DFT results

HfSe5 in Cmcm, No. 63 was studied in rVV10, where its bulk elastic modulus equals 30 GPa.

MgZn2WO6 in R3 was studied in PET-OMat-S (machine-learned potential), where its bulk elastic modulus equals 143 GPa.

Within PET-OMat-S (machine-learned potential), Hf2TiV6Mn3 in Immm, No. 71 is found to have a bulk elastic modulus of 169 GPa.

V4AuSnC2 in P-6m2 was studied in DFT-PBEsol, where its bulk elastic modulus equals 191 GPa.

Ga4AlAs2P3 in Imm2, No. 44 was studied in DFT-PBEsol, where its bulk elastic modulus equals 79 GPa.

SrAlGaGe2O8 in P3, No. 143 was studied in SevenNet-l3i5 (machine-learned potential), where its bulk elastic modulus equals 80 GPa.

Within PET-OMat-S (machine-learned potential), ZnCuGaAl in Cmme, No. 67 (remark: doubtful: it relaxed to a cell whose proportions differ from the given one's by over 8%) is found to have a bulk elastic modulus of 73 GPa.

TaW2N3 in R32, No. 155 was studied in PET-OMAD-S (machine-learned potential), where its bulk elastic modulus equals 350 GPa.

Within DFT-PBEsol, LaInTe2 in Amm2 is found to have a bulk elastic modulus of 53 GPa.

Within DFT-PBEsol, AgZnSn in F-43m, No. 216 is found to have a bulk elastic modulus of 71 GPa.

SrMg6In2 in P4/mmm, No. 123 was studied in PET-OMat-S (machine-learned potential), where its bulk elastic modulus equals 33 GPa.

LuNi4Al in F-43m, No. 216 was studied in HSE12s, where its bulk elastic modulus equals 153 GPa.